Computed values

SiH<sub>2</sub>Cl<sub>2</sub>* → SiHCl<sub>2</sub>* + H* on CoSi(100) (Co/Si-terminated) with 0.6 nm⁻² of preadsorbed 1,4-diisopropyl-1,4-diazabutadiene, 1.56 nm² cell, iPr-dad: 1,4-diisopropyl-1,4-diazabutadiene by rev-vdW-DF2 -> Si-H bond length in the transition state (breaking bond) 2.67 angstrom, TS imaginary mode frequency with a frozen slab (absolute value) 382 cm-1, transition-state net Bader charge of the adsorbate -0.48 e, zero-point energy correction to the forward activation energy -0.07 eV
SiH<sub>3</sub>CH<sub>3</sub>* dissociation to SiH<sub>2</sub>CH<sub>3</sub>* + H* on the (111) face of Si-terminated CoSi<sub>2</sub> carrying 1.3 ⁱPr-amd per nm², 1.49 nm² cell, iPr-amd: N,N'-diisopropylacetamidinate by rev-vdW-DF2 -> Si-H bond length in the transition state (breaking bond) 1.57 angstrom, TS imaginary mode frequency with a frozen slab (absolute value) 106 cm-1, transition-state net Bader charge of the adsorbate -0.03 e, zero-point energy correction to the forward activation energy -0.04 eV
SiH<sub>2</sub>CH<sub>3</sub>–H bond-breaking step SiH<sub>3</sub>CH<sub>3</sub>* → SiH<sub>2</sub>CH<sub>3</sub>* + H* on Si-terminated NiSi<sub>2</sub>(111) with 5.2 CH<sub>2</sub>CHCH<sub>2</sub> nm⁻² preadsorbed, 1.15 nm² surface supercell by rev-vdW-DF2 (remark: the layer has a lower arrangement that the search missed; the surface itself rearranges; the search may have missed a lower arrangement of the layer) -> Si-H bond length in the transition state (breaking bond) 1.84 angstrom, TS imaginary mode frequency with a frozen slab (absolute value) 887 cm-1, transition-state net Bader charge of the adsorbate -0.22 e, zero-point energy correction to the forward activation energy -0.06 eV
the reaction Si2H6* → SiH3SiH2* + H* on Si-terminated Mo3Si(110) precovered with 8.9 Si per nm², 1.35 nm² cell by rev-vdW-DF2 -> Si-H bond length in the transition state (breaking bond) 1.77 angstrom, TS imaginary mode frequency with a frozen slab (absolute value) 400 cm-1, transition-state net Bader charge of the adsorbate -0.25 e, zero-point energy correction to the forward activation energy -0.08 eV
reaction Si3H8* + F* → SiH3SiH2SiH2* + HF* on Ru/Si-terminated CsCl-type RuSi(110) precovered with 12.3 F per nm², 0.97 nm² surface supercell by rev-vdW-DF2 (remark: the layer has a lower arrangement that the search missed; the barrier may be too high, as the path starts above the reactants' lowest state; the surface itself rearranges; the layer rearranges into a lower form than its reference; may include a further rebuilding of the surface) -> Si-H bond length in the transition state (breaking bond) 2.26 angstrom, forming H-F bond distance at the TS 1.36 angstrom, TS imaginary mode frequency with a frozen slab (absolute value) 801 cm-1, transition-state net Bader charge of the adsorbate 0.35 e, zero-point energy correction to the forward activation energy -0.10 eV
the reaction SiH2F2* → SiHF2* + H* on Si-terminated Mo5Si3(110) by rev-vdW-DF2 (remark: the barrier may be too low, as DFT didn't follow the whole path; it probably has a faster way to split) -> Si-H bond length in the transition state (breaking bond) 2.00 angstrom, TS imaginary mode frequency with a frozen slab (absolute value) 25 cm-1, transition-state net Bader charge of the adsorbate -0.54 e, zero-point energy correction to the forward activation energy -0.04 eV